Mg19P2N10Te (P63/mmc, hexagonal)
functional: r2SCAN
density: 2.88 g/cm³
energy above competing phases: 72 meV/atom
cohesive energy: 3.64 eV/atom

Mg2HfGeO6 (P21/c, monoclinic), no spin
functional: r2SCAN
density: 5.41 g/cm³
cohesive energy: 5.94 eV/atom